We ran LAK on r2SCAN geometries on an O atom (neighbours Ga at 1.85 Å (which has 3 O), Zn at 2.00 Å (4 O), Zn at 2.03 Å (4 O), In at 2.34 Å (6 O); 2.34 Å from the defect) at an O vacancy with one H 3.3 Å away (charge 0; as H on metal; the missing O was bonded to 1 Ga and 3 Zn; the metals nearest to the vacant site are Ga at 1.7 Å, In at 1.9 Å, Zn at 2.2 Å, Ga at 3.3 Å and In at 3.8 Å) in amorphous 3:2:1 indium-gallium-zinc oxide (remark: not checked against measurements; a learned potential made the glass; this form is never the stable one in HSE06) and found that its ¹⁷O Fermi contact term is -52.9 MHz, its principal value of A(¹⁷O) with the smallest magnitude is -37.1 MHz, its ¹⁷O hyperfine principal value (intermediate in magnitude) is -37.6 MHz and its ¹⁷O hyperfine coupling A_zz (largest-magnitude principal value) is -84.0 MHz.
When an O atom (neighbours Ga at 1.86 Å (which has 4 O), In at 2.20 Å (6 O), In at 2.30 Å (3 O), In at 2.56 Å (6 O); 5.27 Å from the defect) at an O vacancy holding one H (charge 0; as H on metal; the missing O was bonded to 3 In and 1 Ga; nearest metals Ga at 2.1 Å, In at 2.5 Å, In at 2.7 Å, In at 3.2 Å and In at 3.2 Å) in a-In-Ga-O (cation ratio In:Ga = 1:1) is calculated with HSE06 on r2SCAN geometries (remark: not checked against measurements; a learned potential made the glass; this form is never the stable one in HSE06), the ¹⁷O Fermi contact term is -46.2 MHz, the principal value of A(¹⁷O) with the smallest magnitude is -36.1 MHz, the ¹⁷O hyperfine principal value (intermediate in magnitude) is -36.4 MHz and the ¹⁷O hyperfine coupling A_zz (largest-magnitude principal value) is -66.3 MHz.
We ran HSE06 on r2SCAN geometries on an O atom (neighbours Ga at 1.85 Å (which has 4 O), Ga at 1.89 Å (4 O), Ga at 1.94 Å (3 O); 3.32 Å from the defect) at an O vacancy with one H 2.1 Å away (charge 0; as H on metal; the missing O was bonded to 3 Ga; the metals nearest to the vacant site are Ga at 1.7 Å, Ga at 2.2 Å, Ga at 2.4 Å, Ga at 3.2 Å and Ga at 3.4 Å) in a-In-Ga-O (cation ratio In:Ga = 1:5) (remark: not checked against measurements; a learned potential made the glass; this form is never the stable one in HSE06) and found that its ¹⁷O Fermi contact term is -89.0 MHz, its principal value of A(¹⁷O) with the smallest magnitude is -79.0 MHz, its ¹⁷O hyperfine principal value (intermediate in magnitude) is -79.0 MHz and its ¹⁷O hyperfine coupling A_zz (largest-magnitude principal value) is -110 MHz.
We ran LAK on r2SCAN geometries on an O atom (neighbours Zn at 1.90 Å (which has 2 O), In at 2.07 Å (5 O), In at 2.13 Å (5 O); 3.03 Å from the defect) at an O vacancy holding one H (charge 0; as H on metal; the missing O was bonded to 1 Ga and 3 Zn; nearest metals Zn at 1.5 Å, Zn at 1.9 Å, Zn at 2.3 Å, Ga at 2.5 Å and In at 3.6 Å) in amorphous 1:3:6 indium-gallium-zinc oxide (remark: not checked against measurements; a learned potential made the glass; it may ionize in a larger cell; this form is never the stable one in HSE06) and found that its ¹⁷O Fermi contact term is -51.4 MHz, its principal value of A(¹⁷O) with the smallest magnitude is -43.6 MHz, its ¹⁷O hyperfine principal value (intermediate in magnitude) is -43.8 MHz and its ¹⁷O hyperfine coupling A_zz (largest-magnitude principal value) is -66.7 MHz.